| Formula | Space group | System | Functional | Result | experiment |
|---|---|---|---|---|---|
| GeN4Si2 | P21/m | (010) slab, 4.5 Å thin film | LDA | CBM depth below vacuum 5.56 eV | - |
| ordered GaSb0.75As0.25 | P-43m | - | PET-OMat-S (machine-learned potential) | V/N 28.4 A^3/atom | - |
| GeSi2 | C2/m | (010) slab, 7.8 Å thick hydrogen-passivated film | PBE0@PBE | CBM depth below vacuum 2.85 eV | - |
| BGaP2 | P3m1 | (11-20) slab, 3.5 Å thin film | PBEsol | ⟨dNN⟩ 1.972 Å; film thickness measured between the outermost atomic centers 2.439 Å; smallest interatomic separation 1.862 Å | - |
| B2AlAsSb2 | P3m1 | (11-20) surface, 3.8 Å film | SevenNet-l3i5 (machine-learned potential) | specific surface energy 0.68 J m-2 | - |
| thortveitite-type O7Si2Y2 | - | substitutional indium on the yttrium site, 1-in-8 replacement | PBE | theoretical widest gap in the density of states around EF 4.134 eV; theoretical energy separation between the highest filled and lowest empty states 4.134 eV | - |
| GaN | - | (110)-oriented film, ~10 Å thick, outermost Ga replaced by In | PBE | theoretical Eg (direct) 0.285 eV | - |
| rutile VO2 | P42/mnm | (100) surface, 11.3 Å film | PBEsol | WF 5.74 eV | VO2 (P21/c): work function 4.81 eV |